Calculated properties

Ti3Ge2 (space group P4/mbm), neutral Ti vacancy defect (4-fold site), 30-atom cell, Ge-rich / DFT (PBEsol) / formation energy 1.7 eV
TiLiRb2Cl6 (space group P-3m1), neutral Rb vacancy defect, 30-atom cell, from the pure elements / r2SCAN+D3(BJ) (remark: doubtful: it includes the strain energy of another functional's geometry) / formation energy 3.6 eV
Ag9Al2Sn (space group P4/mmm), neutral Ag vacancy (site 1 of 4), 24-atom cell, from the pure elements / DFT (r2SCAN) / formation energy 0.6 eV
Ti6N5 (space group C2/m), neutral N vacancy defect (site 1 of 3), 33-atom cell, N-rich / hybrid DFT (HSE06) (remark: doubtful: it includes the strain energy of another functional's geometry) / formation energy 3.4 eV
Zn3CdBe4Te8 (space group P3m1), neutral Te vacancy defect (site 6 of 8), 48-atom cell, from the pure elements / DFT (PBEsol) / formation energy 1.1 eV
InAl4As2Sb3 (space group Cm), neutral Sb-on-As antisite (site 2 of 2), 30-atom cell, from the pure elements / DFT (PBEsol) / formation energy 0.5 eV
Zr6CoSn2 (space group P-62m), neutral Co-on-Sn antisite, 27-atom cell, from the pure elements / DFT (LDA) (remark: doubtful: it includes the strain energy of another functional's geometry) / formation energy 2.1 eV
Zn8S3Se2Te3 (space group Pm), neutral Te vacancy defect (site 2 of 3), 32-atom cell, from the pure elements / hybrid DFT (HSE06) (remark: doubtful: it includes the strain energy of another functional's geometry) / formation energy 2.9 eV
Sc6RuCo (space group I4/mmm), neutral Co vacancy, 32-atom cell, from the pure elements / DFT (r2SCAN) (remark: doubtful: it includes the strain energy of another functional's geometry) / formation energy 1.3 eV
ZnRhIrTa (space group I-4m2), neutral Ta vacancy defect, 32-atom cell, from the pure elements / DFT (PBEsol) / formation energy 3.9 eV
IrHfGe (space group P63mc), neutral Hf vacancy defect, 36-atom cell, from the pure elements / BEEF-vdW (remark: doubtful: it includes the strain energy of another functional's geometry) / formation energy 2.9 eV
GaZn3Pt4Sr2 (space group P-4m2), neutral Pt-on-Zn antisite (5-fold site), 30-atom cell, from the pure elements / hybrid DFT (HSE06) (remark: doubtful: it includes the strain energy of another functional's geometry) / formation energy 0.6 eV
SnPb5Se3Te3 (space group Cm), neutral Sn-on-Te antisite (site 1 of 3), 36-atom cell, from the pure elements / MACE-MPA-0 (machine-learned potential) / formation energy 1.6 eV
ScAuIn (space group P-62m), neutral Au vacancy (next to 6 In and 3 Sc), 27-atom cell, from the pure elements / r2SCAN+SOC (remark: doubtful: it includes the strain energy of another functional's geometry) / formation energy 1.1 eV
TiZr2SiO8 (space group Cmm2), neutral Ti vacancy defect, 48-atom cell, from the pure elements / r2SCAN+D3(BJ) / formation energy 15.3 eV
K4H3F (space group I4/mmm), neutral H vacancy (site 2 of 2), 32-atom cell, from the pure elements / mBEEF (remark: doubtful: it includes the strain energy of another functional's geometry) / formation energy 1.4 eV
KRb2At3 (space group P-3m1), neutral At vacancy defect (next to 3 K and 3 Rb), 24-atom cell, from the pure elements / AM05 (remark: doubtful: it includes the strain energy of another functional's geometry) / formation energy 3.3 eV
Bi3In4 (space group R-3), neutral Bi-on-In antisite (site 1 of 3), 28-atom cell, In-rich / DFT (LDA) (remark: doubtful: it includes the strain energy of another functional's geometry) / formation energy 0.1 eV
HgIr2O6 (space group P-31m), neutral Ir self-interstitial, 27-atom cell, from the pure elements / MACE-MPA-0 (machine-learned potential) / formation energy 0.2 eV
Mg2FeO4 (space group Fddd), neutral O interstitial, 28-atom cell, from the pure elements / hybrid DFT (HSE06) (remark: doubtful: it includes the strain energy of another functional's geometry) / formation energy 1.3 eV
Fe8VHf3 (space group R3m), neutral vanadium-on-Hf antisite (next to 12 Fe and 4 Hf), 36-atom cell, from the pure elements / PET-OMat-S (machine-learned potential) / formation energy 0.9 eV
Pt4PdCu4 (space group I4/mmm), neutral Cu vacancy, 27-atom cell, from the pure elements / DFT (PBEsol) / formation energy 1.5 eV
Al6PAsSb4 (space group P1), neutral P self-interstitial, 48-atom cell, from the pure elements / DFT (LDA) (remark: doubtful: it includes the strain energy of another functional's geometry) / formation energy 1.6 eV
AlGa6Sb7 (space group P1), neutral Ga vacancy defect (site 4 of 6), 28-atom cell, from the pure elements / DFT (r2SCAN) / formation energy 2.5 eV